DFT results

compound; system; method; remark; log10(s_r) at 300 °C, with s_r the reactive sticking coefficient without blocking by the layer
MoCl4* dissociation to MoCl3* + Cl* on CO/Mo(110) with 10.7 CO species/nm²; supercell area of 1.12 nm²; harmonic transition-state theory on RPBE//rev-vdW-DF2; "the saddle has no imaginary mode on a rigid slab; may be too fast, as any rise to the separated fragments isn't counted"; -35.1